First-principles data

reaction Al(CH3)3F* → Al(CH3)3* + F* on Al-terminated RuAl(100) precovered with 16.7 F per nm², lateral cell area: 1.07 nm²
functional: rev-vdW-DF2
remark: this method puts whole depositions too far uphill; the surface itself rearranges; an adsorbed state may be short-lived; the search may have missed a lower arrangement of the layer
reaction energy relative to isolated adsorbed species, without coadsorbate interactions: 0.09 eV

bare Mo(110) surface, reaction GaMe3 → C3H8Ga* + H* (by C-H scission; GaMe3 = trimethylgallium), slab cell with a surface area of 1.12 nm²
functional: r2SCAN+rVV10
remark: not checked against measurements
final-state energy with products adsorbed, relative to reactants at infinite separation: -2.44 eV

decomposition of MoNF₅* to MoF₅* + N* on the Mo/N-terminated (001) surface of β-Mo₂N
functional: optB88-vdW//rev-vdW-DF2
remark: this method puts whole depositions too far uphill
reaction energy relative to isolated adsorbed species, without coadsorbate interactions: -1.39 eV

decomposition of adsorbed SiIN(C(CH₃)(NCH₃))(CH₃) to adsorbed SiN(C(CH₃)(NCH₃))(CH₃) and adsorbed I over Ni-terminated δ-Ni₂Si(100) (indexed with b < a < c)
functional: optB88-vdW//rev-vdW-DF2
remark: not checked against measurements; an adsorbate has partly split; the surface itself rearranges
reaction energy relative to isolated adsorbed species, without coadsorbate interactions: -0.54 eV

bare W(110) surface, reaction Mo(cht)(CO)3 → Mo(cht)(CO)2* + CO* (Mo(cht)(CO)3 = tricarbonyl(cycloheptatriene)molybdenum), slab cell with a surface area of 1.13 nm²
functional: optB88-vdW//r2SCAN+rVV10
remark: not checked against measurements
energy of the adsorbed products relative to the separated reactants, with surface annealing: -5.63 eV

hydrogen loss from adsorbed CHCHCHC (CHCHCHC* → CCHCHC* + H*) on the Si/Ti-terminated C54-TiSi₂(131) slab with bulk axes a < b < c
functional: RPBE//rev-vdW-DF2
remark: not checked against measurements
reaction energy relative to isolated adsorbed species, without coadsorbate interactions: 0.60 eV

reaction C2* → 2 C* on Si-terminated MnP-type RhSi(011) (axes b < a < c)
functional: optB88-vdW//rev-vdW-DF2
remark: not checked against measurements
reaction energy relative to isolated adsorbed species, without coadsorbate interactions: 1.32 eV

surface reaction CH₂C(CH₂)O(ads) + O(ads) → CH₂C(CH)O(ads) + OH(ads) on Ru(101̄5)
functional: optB88-vdW//rev-vdW-DF2
remark: not checked against measurements
reaction energy relative to isolated adsorbed species, without coadsorbate interactions: 0.40 eV

formation of AlI* and acac* from Al(acac)I* on the Al/Sc-terminated (111) face of Al₃Sc, acac: acetylacetonate
functional: RPBE//rev-vdW-DF2
remark: this method puts whole depositions too far uphill
reaction energy relative to isolated adsorbed species, without coadsorbate interactions: -0.24 eV

scission of surface-bound CHCHCHCCH into surface-bound CHCHCHC and CH on the Co/Si termination of CoSi(100)
functional: rev-vdW-DF2
remark: not checked against measurements
reaction energy relative to isolated adsorbed species, without coadsorbate interactions: -0.15 eV

hydroxylated rutile SnO₂(110) with terminal OH at 4.7 nm⁻² and bridging OH at 4.7 nm⁻², reaction O-H* + (O)2Sn(NMe2)2* → (O)3Sn(NMe2)* + HNMe2 (later ligand exchange; following O-H* + Sn(NMe2)4 → O-Sn(NMe2)3* + HNMe2 and then O-H* + O-Sn(NMe2)3* → (O)2Sn(NMe2)2* + HNMe2; the grafted Sn is bonded to two O of the surface), lateral cell area of 1.29 nm²
functional: HSE06-D3(BJ)//r2SCAN+rVV10
remark: not checked against measurements; charge probably enters the slab's conduction band, so it's sensitive to the k-mesh and method; sensitive to the slab's thickness; the proton has already passed before the step; the starting fragment isn't quite the equation's
ΔE_rxn (adsorbed products, before desorption): 1.44 eV
desorption energy of the gaseous product: 0.52 eV

CH₂NH₂* → CH₂NH* + H* on Rh(111)
functional: rev-vdW-DF2
remark: not checked against measurements
reaction energy relative to isolated adsorbed species, without coadsorbate interactions: 0.05 eV

CH₂C(O)CHC(C)O* → CH₂C(O)CHCC* + O* on Co(0001)
functional: optB88-vdW//rev-vdW-DF2
remark: not checked against measurements
reaction energy relative to isolated adsorbed species, without coadsorbate interactions: -0.60 eV

step Si₃H₈* + Br* → SiH₃SiH₂SiH₂* + HBr* on Mo₃Si(110) with Si termination
functional: rev-vdW-DF2
remark: not checked against measurements; an adsorbate has partly split
reaction energy relative to isolated adsorbed species, without coadsorbate interactions: 0.92 eV

amorphous SiO₂ with 4.1 OH groups per square nanometer, reaction O-H* + O-ZnMe* → (O)2Zn* + CH4 (later ligand exchange; following O-H* + ZnMe2 → O-ZnMe* + CH4; the grafted Zn is bonded to one O of the surface), lateral cell area of 1.45 nm²
functional: ωB97M-V//r2SCAN+rVV10
remark: not checked against measurements; one patch of a glass that a learned potential made
reaction energy to separated products at the most favourable site found: 0.04 eV

WI₃* → WI₂* + I* on the Si-terminated tetragonal WSi₂(112) surface
functional: RPBE//rev-vdW-DF2
remark: this method puts whole depositions too far uphill
reaction energy relative to isolated adsorbed species, without coadsorbate interactions: -0.36 eV